DFT results

- tetragonal Ni5Si3 (I4cm, tetragonal): r2SCAN compression modulus 179 GPa
- B82-AlZr2: r2SCAN compression modulus 108 GPa